Computed values

crystal, system, theory, remark, atoms-in-molecules (AIM) charge on Si in the ground state [e], "Q_Bader of Si (final state, incl. core-hole charge) [e]", "ΔN_Bader of the adsorbate (core-hole state minus ground state, overestimates charge transfer)"
O(2×2)/Ru(0001) surface with hcp-site O at 1/4 ML coverage, "Si atom (in C8H20N2Si; bonded to 2 N, and to O and Ru of the surface) of reacted SiH2(NHtBu)2 (split into C8H20N2Si (on O and Ru) and 2 × H (on Ru)), adsorbate coverage of 0.57 per nm²", r²SCAN on r²SCAN+rVV10 geometries, other products may be lower, 2.70, 2.30, 1.13